Computed values

| Crystal | Space group | Case | Theory | Remark | Result |
|---|---|---|---|---|---|
| organosilicate glass (SiCOH) with CH3/Si = 2/3 (Si₂₇C₁₈O₄₅H₅₄ model) | - | one Kr atom, site of lowest insertion energy in one supercell, nearest atom of the unperturbed glass 2.87 Å from its center, tightest contact Kr–H 2.97 Å | PBE0-D3(BJ) on r2SCAN+rVV10 geometries | not checked against measurements; the glass is a bond-switching model | E_sol (vs. free gas, < 0 if bound) -0.24 eV |
| 2H-MoS2 | P63/mmc | Ce on Mo's site, in the growth that favours it most, with chemical potentials relative to the elements of -6.04 eV for Ce and -2.77 eV for Mo | r2SCAN+rVV10 with HSE06 band edges | not checked against measurements | ΔEf(q = -1) with the Fermi energy at the VBM 4.55 eV; ΔEf(q = -2) with the Fermi energy at the VBM 5.34 eV; formation energy with the Fermi level at midgap 3.81 eV |
| In-Ga-Zn oxide (amorphous, 1:4:1 metal atomic ratio) | - | Ga atom (neighbours O at 1.81, 1.88, 1.88 and 1.91 Å; nearest metal Ga at 3.08 Å; 4.9 Å from the defect) at an O vacancy (charge +1; the missing O was bonded to 3 Ga; nearest metals Ga at 1.7 Å, Ga at 1.9 Å, Ga at 2.6 Å, Zn at 3.4 Å and Ga at 3.4 Å) | LAK on r2SCAN geometries | not checked against measurements; a learned potential made the glass; the isotropic part lacks core polarization; this form is never the stable one in HSE06 | isotropic component of the ⁶⁹Ga hyperfine coupling tensor 21.0 MHz; ⁶⁹Ga principal hyperfine coupling (smallest in magnitude) 19.6 MHz; intermediate-magnitude principal value of the ⁶⁹Ga hyperfine tensor 19.9 MHz; gallium-69 principal hyperfine parameter A of largest magnitude 23.6 MHz |
| otherwise clean GaAs(110) | - | reaction AsH2* → AsH* + H* (decomposition of an adsorbed fragment; the group's H moves to a surface As atom that is three or more bonds from its site, and its As atom bonds to a surface As atom that is three or more bonds from its site) at two bonded surface atoms (Ga-AsH2 and As-H), 1.35 nm² cell | r2SCAN+rVV10 | - | interatomic distance of the newly created H-As bond in the reaction product 1.51 Å; As-As internuclear distance across the new bond in the optimized product structure 2.69 Å |
| Hf₀.₅Zr₀.₅O₂:Cr (Pca2₁, 6.25% cation-site substitution, 1.56% of O sites vacant for charge balance) | - | unstressed, one Hf₁₅Zr₁₅Cr₂O₆₃ SQS, uniform polarization inversion, SA-type oxygen displacement across the cation planes, Pbcm structure on the path | DFT-r2SCAN | the same calculation in r2SCAN+rVV10 missed its lab check; real films switch at far lower fields | forward intrinsic coercive field (maximum-slope estimate from the switching path) 21.0 MV/cm; intrinsic Ec from the steepest slope of the path (backward) 17.5 MV/cm |
| reactant complex of the gas-phase ligand exchange Ir(MeCp)(chd) + Al(CH3)3 → Ir(CH3)(chd) + Al(MeCp)(CH3)2 | - | singlet; chd: 1,3-cyclohexadiene | ωB97X-D3(BJ) | - | Al-C internuclear distance for the bond formed in going from reactants to products 2.97 Å; Al–C Mayer BO (bond made in the reaction) 0.11 |
| TS for inward diffusion of C at Mo(110) | - | 1.8 C/nm², most stable surface site ↔ most stable subsurface site within the top 2.15 Å | rev-vdW-DF2 | - | C z-coordinate relative to the top atoms of the clean slab (positive towards vacuum) -0.25 Å; nearest-neighbor C–Mo distance 1.97 Å; Bader charge on C -1.21 e |
| C₂H₆(ads) → 2 CH₃(ads) on Rh(211) | - | - | harmonic transition-state theory on RPBE//rev-vdW-DF2 | - | 300 °C reverse rate constant per site at unit coverages, log10(k/s⁻¹) -2.3; log₁₀ of the surface reaction probability per collision from the gas phase at 300 °C -17.7 |
| Ge-doped 3C-SiC (F-43m, 7.6×10²⁰ cm⁻³, 1.56% of Si sites substituted) | - | periodic neutral impurities, r2SCAN lattice of the undoped host, spin-orbit coupling neglected | HSE06 on r2SCAN geometries | this method missed its lab check | computed doping-induced change in the separation of the host-like conduction and valence band edges 0.004 eV |
| In₄IrSr | Pmma | r²SCAN geometry, b < c < a setting | HSE06 + Boltzmann transport with a constant relaxation time | the same calculation in r2SCAN missed its lab check on Hall coefficients for a constant mean free path | ordinary RH (B ∥ a, B → 0, 295 K) 9.07 ×10⁻¹⁰ m³/C; 295 K ordinary Hall coeff. (low field, B along b, − for electrons, + for holes) 9.64 ×10⁻¹⁰ m³/C; ordinary weak-field Hall coefficient at 295 K with the field along the c axis (negative for electron-like carriers) 6.90 ×10⁻¹⁰ m³/C; orientationally averaged weak-field ordinary Hall coefficient at 295 K 8.54 ×10⁻¹⁰ m³/C |
| Si0.5Ge0.5(100)-(2×1), with one H on each dimer atom | - | Br atom (bonded to Si of the surface) of reacted Br2 (split into Br (on Ge) and Br (on Si)), coverage 0.82 per nm² | PBEsol ΔSCF on r2SCAN+rVV10 geometries | its lab check passed, but had no case like this; one random arrangement of the alloy; other products may be lower | Br 3d5/2 XPS binding energy referred to the vacuum level of the surface before adsorption and calibrated to a single measured peak 74.02 eV |
| bare Ru(0001) | - | full inhibitor layer of aniline (bound by aniline → C6H6N* + ½ H2), 1.57 nm² cell, 1.9 molecules per nm² | r2SCAN+rVV10 | - | work function (WF) 3.72 eV |
| the reaction NHCHCHNH* → NHCHCHN* + H* on Al/Ni-terminated NiAl(110) | - | - | optB88-vdW//rev-vdW-DF2 | not checked against measurements | ΔE_rxn (species adsorbed separately) -0.35 eV |
| AlF₃(s) | R-3c | etch reaction AlF3(s) + CH3SH(g) → AlF2(SCH3)(g) + HF(g) | HSE06-D3(BJ)//r2SCAN+rVV10 | only r2SCAN+rVV10 has a lab check's verdict | ΔE_overall per atom removed 3.77 eV |
| alpha-quartz SiO2 | P3221 | vacancy of Si, net spin 1 μB at charge -3 and 0 μB at charge -4, in a metastable form at charge -4 | DFT-r2SCAN | an unsure charge correction; such values missed their lab check | E(q = -3, Req of q = -4) − E(q = -3, Req of q = -3) 0.90 eV; E(q = -4, Req of q = -3) − E(q = -4, Req of q = -4) 1.59 eV |
| polar orthorhombic (Pca21) ZrO2 with Ti on 6.25% of the cation sites | - | (001) film at -3% biaxial strain, one quasi-random Zr30Ti2O64 cell, single domain, axis 1 the long one and 3 along the polarization as counted from fluorite | DFT (LDA) | not checked against measurements | elastic stiffness C44 88 GPa; elastic stiffness C55 106 GPa; elastic stiffness C66 156 GPa |
| hydroxylated monoclinic HfO₂(1̄11) surface (2.3 terminal OH/nm², 2.3 bridging OH/nm²) | - | C atom (in C6H16HfN2; bonded to 3 H and C; C-C 1.53 Å) of the adsorbed product of the step O-H* + O-Hf(NEtMe)3* → (O)2Hf(NEtMe)2* + HNEtMe (earlier: Hf(NEtMe)4 binds at O-H and loses NEtMe as HNEtMe), coverage = 0.76/nm2 | HSE06 ΔSCF on r2SCAN+rVV10 geometries | its lab check passed, but had no case like this; the product may have lower forms | C 1s XPS binding energy referred to the vacuum level of the surface before adsorption and calibrated to a single measured peak 289.55 eV |
| Si₄₄N₆₂H₂₆ model of a-SiN:H with 20% hydrogen content | - | reaction Si-H + H2 → Si-H + H2 of one molecule with one Si-H bond, one representative 1.45 Å bond, attacked Si coordinated by 1 H and 3 N, leaving H by 1 Si | r2SCAN on r2SCAN+rVV10 geometries | barely checked against measurements; the glass is a bond-switching model; probably about 0.2 eV too low, to judge by coupled cluster on molecules; a higher saddle may lie on the way | saddle-point energy (isolated molecule + pristine glass taken as zero) 2.78 eV; E_act with respect to the molecule's most favorable state next to the bond 2.14 eV |
| gas-phase dissociation CF3CF=CH2⁻ → CF3⁻ + CH2=CF | - | parent molecule: 2,3,3,3-tetrafluoropropene | ωB97M-V//ωB97X-D3(BJ) | not checked against measurements; the ion is at best metastable | 0 K dissociation energy 2.42 eV |
| Si(100)-(2×1):Cl with one Cl per dimer atom | - | reaction Cl* + SiHCl3 → H* + SiCl4, 1.18 nm² supercell | ωB97M-V//r2SCAN+rVV10 | r2SCAN+rVV10 missed its lab check on barriers | activation energy from the adsorbed state 2.07 eV; saddle-point energy relative to the isolated reactants 1.77 eV |
| MoAl₅ | R3̄c | Mo_{Al} center, Al site, Wyckoff 18e | DFT-r2SCAN | - | ΔV_rel, 192-site supercell 1.9 Å3; shortest defect–Al distance 2.61 Å; displacement of the Mo defect atom from its site center 0.18 Å |
| organosilicate glass (SiCOH) with one methyl group to three Si (modelled as Si30C10O55H30) | - | reaction Si-O + HF → Si-F + H-O of one molecule with one Si-O bond, at one 1.64 Å bond picked for a low transition state, with the attacked Si bonded to 3 O and 1 C, and the leaving O to 2 Si at an angle of 124° to the bond | PBE0-D3(BJ) on r2SCAN+rVV10 geometries | barely checked against measurements; the glass is a bond-switching model; probably about 0.2 eV too low, to judge by coupled cluster on molecules | saddle-point energy (isolated molecule + pristine glass taken as zero) 0.65 eV; E_act with respect to the molecule's most favorable state next to the bond 1.00 eV |
| a-InGaZnO₄ | - | O atom (of a hydroxyl; neighbours Zn at 1.94 Å (which has 4 O), Zn at 1.95 Å (4 O), In at 2.56 Å (4 O); H at 0.995 Å; 1.0 Å from the defect) at interstitial H (charge -1; as a hydroxyl; nearest metals Zn at 2.4 Å, Zn at 2.4 Å, Zn at 2.4 Å, Zn at 2.9 Å and Zn at 3.0 Å) | DFT-r2SCAN | such values missed their lab check; a learned potential made the glass; metals trap two of the electrons, and in HSE06 such forms are almost never as stable as charge +1; includes a lasting rearrangement of the glass; the sign means little, as η is near 1 | NQCC C_Q for ¹⁷O 4.83 MHz; quadrupolar asymmetry parameter ηQ 0.94 |
| CH₃CHNCH₃* → CH₃CNCH₃* + H* on the Sc/Si-terminated ScSi(010) surface (lattice constants c < a < b) | - | - | harmonic transition-state theory on RPBE//rev-vdW-DF2 | the program warned about an electronic state | log₁₀ of the forward rate constant kf (s⁻¹) at 200 °C 6.6; log₁₀ of the forward rate constant kf (s⁻¹) at 300 °C 7.8; log₁₀ of the forward rate constant kf (s⁻¹) at 400 °C 8.6; 300 °C reverse rate constant per site at unit coverages, log10(k/s⁻¹) 6.1; log₁₀ of the surface reaction probability per collision from the gas phase at 300 °C -3.7 |